Computed values

At the rev-vdW-DF2 level, the reaction NH* + O* → OH* + N* on Ru/Si-terminated CsCl-type RuSi(110) shows a stretched N-H bond length in the TS geometry (bond breaking) of 1.27 Å, a TS H···O distance (bond formation) of 1.28 Å, a TS imaginary mode frequency with a frozen slab (absolute value) of 1417 cm⁻¹, a transition-state net Bader charge of the adsorbate of -2.29 e and a zero-point vibrational energy correction to the forward reaction barrier of -0.14 eV. At the rev-vdW-DF2 level, the bond scission of adsorbed CHNH that gives HCN* and H* on molybdenum (111) shows a stretched N-H bond length in the TS geometry (bond breaking) of 1.37 Å, a TS imaginary mode frequency with a frozen slab (absolute value) of 1227 cm⁻¹, a transition-state net Bader charge of the adsorbate of -1.51 e and a zero-point vibrational energy correction to the forward reaction barrier of -0.17 eV.